DFT results

cubic Ni3SnN (Pm-3m) by PBEsol+DMFT => largest lasting moment of a d shell in the paramagnet 0.070 μB, largest instantaneous moment of a d shell 1.017 μB, mass enhancement of the quasiparticles 1.308
CaPdAuGa2 (I-4m2) by PBEsol+DMFT => largest lasting moment of a d shell in the paramagnet 0.000 μB, largest instantaneous moment of a d shell 0.659 μB, mass enhancement of the quasiparticles 1.004
Ti4NbCo (P4/mmm), +6.75% shear strain between [001] and [100] by PBEsol+DMFT => largest lasting moment of a d shell in the paramagnet 0.305 μB, largest instantaneous moment of a d shell 1.778 μB, mass enhancement of the quasiparticles 1.256
Ni3Rh (Pm-3m) by PBEsol+DMFT => largest lasting moment of a d shell in the paramagnet 0.264 μB, largest instantaneous moment of a d shell 1.228 μB, mass enhancement of the quasiparticles 1.817
Nb8Ag (I4/mmm), -1% biaxial strain in the (001) plane by PBEsol+DMFT => largest lasting moment of a d shell in the paramagnet 0.133 μB, largest instantaneous moment of a d shell 1.755 μB, mass enhancement of the quasiparticles 1.116
tetragonal Sc2CrN3 (I4/mmm), on the lattice of Sc2TiN3 by PBEsol+DMFT => largest lasting moment of a d shell in the paramagnet 2.860 μB, largest instantaneous moment of a d shell 3.082 μB
tetragonal CaCuO2 (P4/mmm) by PBEsol+DMFT => largest lasting moment of a d shell in the paramagnet 0.240 μB, largest instantaneous moment of a d shell 0.793 μB, mass enhancement of the quasiparticles 2.100
hexagonal BaTiAs2 (P6_3/mmc) by PBEsol+DMFT => largest lasting moment of a d shell in the paramagnet 0.028 μB, largest instantaneous moment of a d shell 1.492 μB, mass enhancement of the quasiparticles 1.094
WRuAg2 (Cmcm), on the lattice of WRuIr2 by PBEsol+DMFT => largest lasting moment of a d shell in the paramagnet 0.069 μB, largest instantaneous moment of a d shell 1.497 μB, mass enhancement of the quasiparticles 1.044
hexagonal HfNiP (P6_3/mmc) by PBEsol+DMFT => largest lasting moment of a d shell in the paramagnet 0.052 μB, largest instantaneous moment of a d shell 0.984 μB, mass enhancement of the quasiparticles 1.083
orthorhombic Rh2CuSi (Immm) by PBEsol+DMFT => largest lasting moment of a d shell in the paramagnet 0.034 μB, largest instantaneous moment of a d shell 1.156 μB, mass enhancement of the quasiparticles 1.110
orthorhombic Ta3WCo2 (Fmm2), +0.75% biaxial strain in the (001) plane by PBEsol+DMFT => largest lasting moment of a d shell in the paramagnet 0.100 μB, largest instantaneous moment of a d shell 1.441 μB, mass enhancement of the quasiparticles 1.075
CoPt7 (Fm-3m) by PBEsol+DMFT => largest lasting moment of a d shell in the paramagnet 1.890 μB, largest instantaneous moment of a d shell 2.004 μB
hexagonal TaNb2AlB8 (P6/mmm) by PBEsol+DMFT => largest lasting moment of a d shell in the paramagnet 0.117 μB, largest instantaneous moment of a d shell 1.677 μB, mass enhancement of the quasiparticles 1.046
Mn2B2Si (Cmmm), -1.6% biaxial strain in the (001) plane by PBEsol+DMFT => largest lasting moment of a d shell in the paramagnet 0.398 μB, largest instantaneous moment of a d shell 1.836 μB, mass enhancement of the quasiparticles 1.492
tetragonal LaTiPt2Zn (I-4m2) by PBEsol+DMFT => largest lasting moment of a d shell in the paramagnet 0.316 μB, largest instantaneous moment of a d shell 1.642 μB, mass enhancement of the quasiparticles 1.158
tetragonal CaTiIr2Ge (I-4m2) by PBEsol+DMFT => largest lasting moment of a d shell in the paramagnet 0.103 μB, largest instantaneous moment of a d shell 1.574 μB, mass enhancement of the quasiparticles 1.049
tetragonal CrMoNi8 (P4/m) by PBEsol+DMFT => largest lasting moment of a d shell in the paramagnet 0.985 μB, largest instantaneous moment of a d shell 2.344 μB, mass enhancement of the quasiparticles 1.659
tetragonal NiPt5Fe2 (I4/mmm), -2.4% biaxial strain in the (001) plane by PBEsol+DMFT => largest lasting moment of a d shell in the paramagnet 2.818 μB, largest instantaneous moment of a d shell 2.977 μB
tetragonal Sr2Fe2OS2Cl2 (I4/mmm), -1% uniaxial strain along [001] by PBEsol+DMFT => largest lasting moment of a d shell in the paramagnet 3.830 μB, largest instantaneous moment of a d shell 3.854 μB
Au3TlTiS4 (P-43m) by PBEsol+DMFT => largest lasting moment of a d shell in the paramagnet 0.047 μB, largest instantaneous moment of a d shell 1.518 μB
CaPdN (P42/mmc) by PBEsol+DMFT => largest lasting moment of a d shell in the paramagnet 0.047 μB, largest instantaneous moment of a d shell 0.826 μB, mass enhancement of the quasiparticles 1.056
cubic TiAuGa (F-43m), on the lattice of HfAuGa by PBEsol+DMFT => largest lasting moment of a d shell in the paramagnet 0.062 μB, largest instantaneous moment of a d shell 1.638 μB
L10 MnPd (P4/mmm), +3% uniaxial strain along [001] by PBEsol+DMFT => largest lasting moment of a d shell in the paramagnet 3.961 μB, largest instantaneous moment of a d shell 4.045 μB
rhombohedral Ge2MnSe4 (R-3m) by PBEsol+DMFT => largest lasting moment of a d shell in the paramagnet 3.851 μB, largest instantaneous moment of a d shell 3.985 μB
Ta2VC3 (P4/nmm) by PBEsol+DMFT => largest lasting moment of a d shell in the paramagnet 0.218 μB, largest instantaneous moment of a d shell 1.779 μB, mass enhancement of the quasiparticles 1.162
D022-Mn3Ga (I4/mmm) by PBEsol+DMFT => largest lasting moment of a d shell in the paramagnet 2.940 μB, largest instantaneous moment of a d shell 3.271 μB
CoSnF6 (R-3) by PBEsol+DMFT => largest lasting moment of a d shell in the paramagnet 2.927 μB, largest instantaneous moment of a d shell 2.940 μB
Zr2Co2Ag (Immm), +1.5% biaxial strain in the (001) plane by PBEsol+DMFT => largest lasting moment of a d shell in the paramagnet 0.249 μB, largest instantaneous moment of a d shell 1.456 μB, mass enhancement of the quasiparticles 1.316
TiAu2 (I4/mmm), +2.4% biaxial strain in the (100) plane by PBEsol+DMFT => largest lasting moment of a d shell in the paramagnet 0.441 μB, largest instantaneous moment of a d shell 1.690 μB, mass enhancement of the quasiparticles 1.510
NbP2 (C2/m) by PBEsol+DMFT => largest lasting moment of a d shell in the paramagnet 0.033 μB, largest instantaneous moment of a d shell 1.695 μB, mass enhancement of the quasiparticles 1.044